Relaxed structures from a DFT study of the reaction OH* + EtOH → OEt* + H2O (surface group's replacement) on hydroxylated bixbyite In2O3(111), with 3.4 bridging OH per nm²

They can include metastable forms and reference structures, such as a clean host or a free molecule. Learned potentials proposed many of the starting structures, and made any amorphous part.

A slab (C2H16In48O78), relaxed in r2SCAN+rVV10 with the first 49 atoms held:
144
Lattice="14.3236 0 0 -7.1618 12.4046 0 0 0 27.5" pbc="T T F"
H 4.276 0.312 6.001
H 11.913 3.546 6
H 5.291 8.563 6
H 0.086 6.326 6.257
H -1.729 9.163 6.256
H 1.632 9.319 6.257
O 4.125 0.157 6.938
O 12.12 3.493 6.937
O 5.232 8.755 6.94
O -0.043 6.332 7.211
O 1.694 9.202 7.21
O -1.659 9.272 7.21
O 3.449 5.996 7.621
O -3.697 6.417 7.621
O 0.241 12.394 7.621
O 8.838 3.029 7.812
O 5.363 3.233 7.812
O 7.277 6.14 7.812
O 10.528 0.131 7.859
O 2.008 3.218 7.858
O 8.942 9.053 7.859
In -1.904 5.331 8.169
In 3.492 8.091 8.17
In -1.595 11.385 8.169
In 3.666 1.933 8.328
In 7.031 1.986 8.265
In 10.812 2.209 8.328
In 9.084 5.096 8.264
In 5.364 5.319 8.264
In 7 8.26 8.328
In -0.003 8.269 8.389
In 1.7 5.216 8.525
In -3.497 8.32 8.525
In 1.79 11.269 8.525
In 0.347 2.245 8.673
In -5.394 10.978 8.673
In 5.04 11.583 8.672
O 1.87 0.644 8.817
O 12.826 1.298 8.816
O 6.782 10.46 8.818
O -0.257 4.351 9.133
O 3.517 10.007 9.134
O -3.268 10.448 9.133
O 5.279 0.783 9.196
O 11.002 4.181 9.196
O 5.197 7.437 9.195
O -1.653 7.294 9.305
O 1.667 7.327 9.305
O -0.021 10.185 9.306
O 7.313 2.245 10.329
O 5.448 4.946 10.327
O 8.718 5.212 10.327
O 10.55 1.842 10.525
O 3.478 2.341 10.523
O 7.448 8.217 10.525
O 1.941 4.879 10.688
O -3.906 8.28 10.691
O 1.959 11.646 10.693
O 0.291 2.02 10.847
O -5.559 11.138 10.848
O 5.261 11.646 10.847
In 2.056 0.872 11.168
In 5.415 1.282 11.206
In 12.535 1.345 11.167
In 10.501 4.05 11.206
In 5.562 7.07 11.205
In 6.886 10.184 11.168
In 0 4.136 11.312
In -3.58 10.332 11.314
In 3.574 10.338 11.314
In 7.16 4.135 11.367
In 8.759 1.202 11.465
In 3.818 4.215 11.46
In 1.784 6.921 11.451
In 8.902 6.987 11.462
In -2.059 7.393 11.456
In 0.266 10.489 11.455
O -0.294 6.249 11.772
O 1.886 9.025 11.768
O -1.602 9.532 11.778
O -1.934 3.386 11.944
O 5.19 9.037 11.947
O -3.264 12.383 11.948
O 6.875 0.045 12.134
O 10.841 5.931 12.132
O 3.762 6.424 12.13
O 5.594 3.042 12.371
O 8.886 3.334 12.377
O 6.993 6.034 12.376
O 12.647 0.938 13.31
O 1.649 0.975 13.311
O 7.18 10.482 13.312
O 9.128 0.861 13.467
O 0.265 3.943 13.489
O 3.323 4.069 13.461
O 9.022 7.487 13.463
O -3.88 10.199 13.492
O 3.605 10.658 13.497
O 1.491 6.969 13.8
O -1.864 7.622 13.804
O 0.372 10.197 13.832
In 2.109 9.069 13.937
In -0.35 6.03 13.952
In -1.766 9.687 13.958
In -1.694 3.056 14.106
In 5.36 9.41 14.11
In -3.673 12.341 14.11
In 7.157 12.402 14.209
In 7.325 0.016 14.325
In 3.5 6.047 14.326
In 10.651 6.346 14.327
In 5.231 3.165 14.446
In 7.281 6.286 14.449
In 10.833 0.184 14.46
In 1.892 2.928 14.463
In 8.961 2.954 14.455
In 8.751 9.296 14.464
O -2.006 5.057 14.775
O 3.783 8.135 14.776
O -1.783 11.612 14.778
O 7.045 2.129 14.88
O 8.957 5.052 14.894
O 5.467 5.235 14.89
O 3.675 1.835 15.039
O 10.896 2.277 15.029
O 6.91 8.299 15.041
O 0.031 1.936 15.402
O -5.502 11.404 15.403
O 5.458 11.455 15.406
O 2.178 4.778 15.699
O -4.11 8.128 15.699
O 1.912 12.013 15.705
H -0.109 1.947 16.355
H 5.529 11.337 16.359
H -5.426 11.519 16.357
H 2.509 10.197 16.519
H 2.377 4.737 16.639
H -4.243 7.977 16.639
C 1.939 11.11 16.786
H 0.917 10.782 17.02
H 3.584 12.075 17.793
C 2.567 11.738 18.016
H 9.154 0.208 18.325
H 2.613 11.031 18.847

A slab (C2H16In48O78), relaxed in r2SCAN+rVV10 with the first 49 atoms held:
144
Lattice="14.3236 0 0 -7.1618 12.4046 0 0 0 27.5" pbc="T T F"
H 4.276 0.312 6.001
H 11.913 3.546 6
H 5.291 8.563 6
H 0.086 6.326 6.257
H -1.729 9.163 6.256
H 1.632 9.319 6.257
O 4.125 0.157 6.938
O 12.12 3.493 6.937
O 5.232 8.755 6.94
O -0.043 6.332 7.211
O 1.694 9.202 7.21
O -1.659 9.272 7.21
O 3.449 5.996 7.622
O -3.696 6.416 7.621
O 0.241 12.394 7.621
O 8.838 3.029 7.812
O 5.363 3.233 7.812
O 7.277 6.14 7.812
O 10.528 0.13 7.859
O 2.008 3.218 7.858
O 8.942 9.052 7.859
In -1.904 5.331 8.169
In 3.492 8.091 8.17
In -1.595 11.385 8.169
In 3.666 1.933 8.328
In 7.031 1.986 8.265
In 10.812 2.209 8.328
In 9.084 5.096 8.264
In 5.364 5.319 8.264
In 7 8.26 8.328
In -0.003 8.269 8.389
In 1.7 5.216 8.525
In -3.497 8.32 8.525
In 1.79 11.269 8.525
In 0.347 2.245 8.673
In -5.394 10.978 8.673
In 5.04 11.583 8.672
O 1.87 0.644 8.817
O 12.826 1.298 8.816
O 6.782 10.46 8.818
O -0.257 4.351 9.133
O 3.517 10.007 9.134
O -3.268 10.448 9.133
O 5.279 0.783 9.196
O 11.002 4.181 9.196
O 5.198 7.437 9.195
O -1.653 7.294 9.305
O 1.667 7.327 9.305
O -0.021 10.185 9.306
O 7.313 2.246 10.328
O 5.449 4.946 10.328
O 8.718 5.211 10.328
O 10.551 1.842 10.525
O 3.478 2.342 10.524
O 7.449 8.217 10.525
O 1.941 4.881 10.689
O -3.907 8.279 10.69
O 1.958 11.646 10.691
O 0.291 2.02 10.847
O -5.56 11.139 10.848
O 5.262 11.646 10.847
In 2.056 0.872 11.169
In 5.415 1.283 11.205
In 12.536 1.345 11.167
In 10.501 4.049 11.207
In 5.563 7.07 11.205
In 6.886 10.184 11.168
In 0 4.138 11.312
In -3.581 10.332 11.313
In 3.574 10.338 11.314
In 7.161 4.134 11.368
In 8.759 1.2 11.463
In 3.818 4.216 11.46
In 1.786 6.925 11.453
In 8.902 6.987 11.462
In -2.059 7.392 11.455
In 0.266 10.49 11.457
O -0.293 6.251 11.774
O 1.89 9.026 11.772
O -1.605 9.531 11.774
O -1.933 3.386 11.945
O 5.192 9.037 11.945
O -3.265 12.383 11.948
O 6.873 0.048 12.133
O 10.842 5.93 12.132
O 3.763 6.424 12.13
O 5.595 3.043 12.372
O 8.887 3.328 12.378
O 6.994 6.033 12.376
O 12.649 0.938 13.309
O 1.649 0.977 13.313
O 7.179 10.482 13.313
O 9.131 0.846 13.463
O 0.267 3.945 13.489
O 3.324 4.071 13.462
O 9.023 7.486 13.464
O -3.882 10.2 13.492
O 3.61 10.66 13.495
O 1.49 6.977 13.804
O -1.864 7.623 13.806
O 0.369 10.204 13.811
In 2.107 9.081 13.947
In -0.347 6.032 13.954
In -1.768 9.688 13.954
In -1.691 3.056 14.106
In 5.363 9.408 14.106
In -3.673 12.343 14.11
In 7.158 12.403 14.211
In 7.324 0.014 14.325
In 3.5 6.05 14.325
In 10.652 6.344 14.327
In 5.232 3.167 14.446
In 7.284 6.285 14.45
In 10.837 0.182 14.458
In 1.893 2.93 14.463
In 8.962 2.948 14.455
In 8.751 9.295 14.465
O -2.003 5.057 14.776
O 3.787 8.137 14.773
O -1.784 11.61 14.781
O 7.046 2.127 14.881
O 8.959 5.048 14.892
O 5.468 5.236 14.89
O 3.676 1.836 15.04
O 10.897 2.273 15.031
O 6.912 8.298 15.042
O 0.029 1.939 15.402
O -5.505 11.404 15.405
O 5.456 11.465 15.411
O 2.177 4.781 15.698
O -4.111 8.126 15.7
O 1.911 12.036 15.721
H -0.114 1.95 16.354
H 5.529 11.351 16.364
H -5.43 11.519 16.358
H 2.368 4.744 16.64
H -4.244 7.976 16.641
H 0.81 9.736 16.606
H 2.587 9.569 16.679
C 1.716 10.061 17.129
C 1.845 11.574 17.053
H 2.744 11.893 17.6
H 0.992 12.042 17.563
H 1.645 9.716 18.164

A slab (C2H16In48O78), relaxed in r2SCAN+rVV10 with the first 49 atoms held:
144
Lattice="14.3236 0 0 -7.1618 12.4046 0 0 0 27.5" pbc="T T F"
H 4.276 0.312 6.001
H 11.913 3.546 6
H 5.291 8.563 6
H 0.086 6.326 6.257
H -1.729 9.163 6.256
H 1.632 9.319 6.257
O 4.125 0.157 6.938
O 12.12 3.493 6.937
O 5.232 8.755 6.94
O -0.043 6.332 7.211
O 1.694 9.202 7.21
O -1.659 9.272 7.21
O 3.449 5.996 7.622
O -3.696 6.416 7.621
O 0.241 12.394 7.621
O 8.838 3.029 7.812
O 5.363 3.233 7.812
O 7.277 6.14 7.812
O 10.528 0.13 7.859
O 2.008 3.218 7.858
O 8.942 9.052 7.859
In -1.904 5.331 8.169
In 3.492 8.091 8.17
In -1.595 11.385 8.169
In 3.666 1.933 8.328
In 7.031 1.986 8.265
In 10.812 2.209 8.328
In 9.084 5.096 8.264
In 5.364 5.319 8.264
In 7 8.26 8.328
In -0.003 8.269 8.389
In 1.7 5.216 8.525
In -3.497 8.32 8.525
In 1.79 11.269 8.525
In 0.347 2.245 8.673
In -5.394 10.978 8.673
In 5.04 11.583 8.672
O 1.87 0.644 8.817
O 12.826 1.298 8.816
O 6.782 10.46 8.818
O -0.257 4.351 9.133
O 3.517 10.007 9.134
O -3.268 10.448 9.133
O 5.279 0.783 9.196
O 11.002 4.181 9.196
O 5.198 7.437 9.195
O -1.653 7.294 9.305
O 1.667 7.327 9.305
O -0.021 10.185 9.306
O 7.313 2.245 10.329
O 5.447 4.945 10.328
O 8.718 5.21 10.328
O 10.551 1.842 10.526
O 3.479 2.343 10.525
O 7.449 8.216 10.525
O 1.941 4.883 10.69
O -3.908 8.278 10.689
O 1.958 11.646 10.69
O 0.291 2.021 10.848
O -5.56 11.139 10.848
O 5.263 11.647 10.847
In 2.056 0.873 11.168
In 5.414 1.283 11.206
In 12.536 1.345 11.167
In 10.501 4.048 11.206
In 5.562 7.07 11.205
In 6.886 10.184 11.168
In 0 4.139 11.313
In -3.582 10.332 11.312
In 3.575 10.337 11.311
In 7.16 4.133 11.367
In 8.759 1.198 11.464
In 3.817 4.217 11.463
In 1.785 6.927 11.455
In 8.902 6.986 11.462
In -2.06 7.391 11.455
In 0.264 10.487 11.454
O -0.293 6.252 11.775
O 1.892 9.027 11.771
O -1.608 9.529 11.773
O -1.933 3.386 11.946
O 5.193 9.036 11.946
O -3.265 12.383 11.948
O 6.873 0.048 12.132
O 10.841 5.93 12.132
O 3.762 6.426 12.134
O 5.597 3.042 12.375
O 8.887 3.327 12.377
O 6.993 6.032 12.376
O 12.65 0.94 13.31
O 1.65 0.979 13.312
O 7.18 10.483 13.313
O 9.13 0.844 13.467
O 0.267 3.946 13.49
O 3.325 4.074 13.464
O 9.022 7.484 13.464
O -3.884 10.199 13.49
O 3.615 10.663 13.485
O 1.488 6.983 13.807
O -1.866 7.621 13.805
O 0.361 10.202 13.796
In 2.107 9.095 13.949
In -0.347 6.032 13.955
In -1.772 9.685 13.953
In -1.693 3.055 14.108
In 5.36 9.41 14.108
In -3.674 12.343 14.109
In 14.321 -0.001 14.21
In 7.326 0.004 14.321
In 3.495 6.056 14.328
In 10.651 6.345 14.327
In 5.233 3.167 14.449
In 7.281 6.285 14.449
In 10.839 0.178 14.458
In 1.894 2.931 14.463
In 8.961 2.949 14.452
In 8.749 9.295 14.464
O -2.005 5.056 14.776
O 3.778 8.147 14.781
O -1.787 11.608 14.782
O 7.049 2.12 14.888
O 8.957 5.047 14.889
O 5.466 5.237 14.892
O 3.676 1.837 15.04
O 10.893 2.269 15.035
O 6.91 8.298 15.041
O 0.028 1.939 15.402
O -5.503 11.406 15.404
O 5.458 11.463 15.408
O 2.174 4.782 15.699
O -4.114 8.127 15.701
O 1.924 11.929 15.69
H -0.114 1.949 16.354
H 5.528 11.345 16.361
H -5.427 11.521 16.357
H 2.367 4.743 16.64
H -4.254 7.974 16.639
H 1.144 9.589 16.839
H -0.165 10.786 16.897
C 1.814 11.633 17.067
C 0.812 10.519 17.311
H 2.797 11.33 17.459
H 8.672 0.124 17.626
H 0.687 10.326 18.379

A slab (C2H16In48O78), relaxed in r2SCAN+rVV10 with the first 49 atoms held:
144
Lattice="14.3236 0 0 -7.1618 12.4046 0 0 0 27.5" pbc="T T F"
H 4.276 0.312 6.001
H 11.913 3.546 6
H 5.291 8.563 6
H 0.086 6.326 6.257
H -1.729 9.163 6.256
H 1.632 9.319 6.257
O 4.125 0.157 6.938
O 12.12 3.493 6.937
O 5.232 8.755 6.94
O -0.043 6.332 7.211
O 1.694 9.202 7.21
O -1.659 9.272 7.21
O 3.449 5.996 7.621
O -3.697 6.417 7.621
O 0.241 12.394 7.621
O 8.838 3.029 7.812
O 5.363 3.233 7.812
O 7.277 6.14 7.812
O 10.528 0.131 7.859
O 2.008 3.218 7.858
O 8.942 9.053 7.859
In -1.904 5.331 8.169
In 3.492 8.091 8.17
In -1.595 11.385 8.169
In 3.666 1.933 8.328
In 7.031 1.986 8.265
In 10.812 2.209 8.328
In 9.084 5.096 8.264
In 5.364 5.319 8.264
In 7 8.26 8.328
In -0.003 8.269 8.389
In 1.7 5.216 8.525
In -3.497 8.32 8.525
In 1.79 11.269 8.525
In 0.347 2.245 8.673
In -5.394 10.978 8.673
In 5.04 11.583 8.672
O 1.87 0.644 8.817
O 12.826 1.298 8.816
O 6.782 10.46 8.818
O -0.257 4.351 9.133
O 3.517 10.007 9.134
O -3.268 10.448 9.133
O 5.279 0.783 9.196
O 11.002 4.181 9.196
O 5.197 7.437 9.195
O -1.653 7.294 9.305
O 1.667 7.327 9.305
O -0.021 10.185 9.306
O 7.313 2.244 10.329
O 5.449 4.946 10.327
O 8.718 5.212 10.327
O 10.55 1.842 10.525
O 3.479 2.341 10.523
O 7.448 8.217 10.525
O 1.941 4.879 10.687
O -3.905 8.28 10.691
O 1.959 11.646 10.693
O 0.291 2.02 10.847
O -5.56 11.138 10.848
O 5.26 11.646 10.847
In 2.056 0.872 11.167
In 5.416 1.281 11.206
In 12.536 1.345 11.166
In 10.501 4.05 11.206
In 5.562 7.07 11.205
In 6.886 10.184 11.168
In 0 4.137 11.312
In -3.581 10.332 11.313
In 3.573 10.338 11.315
In 7.16 4.134 11.367
In 8.76 1.202 11.466
In 3.819 4.215 11.459
In 1.784 6.921 11.45
In 8.902 6.987 11.463
In -2.058 7.392 11.456
In 0.267 10.491 11.456
O -0.294 6.25 11.772
O 1.885 9.025 11.77
O -1.601 9.532 11.778
O -1.933 3.386 11.944
O 5.19 9.038 11.947
O -3.265 12.383 11.946
O 6.876 0.046 12.138
O 10.842 5.931 12.132
O 3.762 6.423 12.128
O 5.595 3.041 12.371
O 8.887 3.334 12.377
O 6.993 6.034 12.376
O 12.648 0.937 13.307
O 1.648 0.976 13.31
O 7.179 10.481 13.313
O 9.129 0.86 13.468
O 0.266 3.944 13.488
O 3.324 4.068 13.46
O 9.023 7.486 13.464
O -3.881 10.198 13.489
O 3.603 10.657 13.498
O 1.491 6.968 13.8
O -1.863 7.623 13.803
O 0.375 10.2 13.837
In 2.109 9.065 13.94
In -0.349 6.03 13.952
In -1.766 9.688 13.956
In -1.692 3.056 14.106
In 5.361 9.408 14.11
In -3.676 12.342 14.108
In 7.157 12.402 14.209
In 7.328 0.018 14.332
In 3.502 6.045 14.325
In 10.652 6.346 14.327
In 5.231 3.164 14.446
In 7.282 6.285 14.45
In 10.836 0.185 14.456
In 1.893 2.929 14.463
In 8.963 2.955 14.456
In 8.751 9.295 14.464
O -2.004 5.057 14.775
O 3.787 8.13 14.772
O -1.787 11.613 14.773
O 7.046 2.13 14.881
O 8.959 5.052 14.895
O 5.468 5.233 14.889
O 3.674 1.835 15.039
O 10.898 2.277 15.027
O 6.912 8.298 15.042
O 0.029 1.938 15.4
O -5.502 11.405 15.403
O 5.457 11.461 15.405
O 2.178 4.777 15.699
O -4.108 8.13 15.699
O 1.923 12.044 15.728
H -0.112 1.951 16.353
H 2.074 10.067 16.373
H 5.527 11.349 16.359
H -5.424 11.522 16.356
H 2.379 4.733 16.638
H -4.241 7.979 16.639
H -0.251 10.906 16.826
C 1.899 11.095 16.762
C 0.58 11.123 17.506
H 2.726 11.285 17.464
H 0.413 12.114 17.933
H 0.563 10.385 18.311
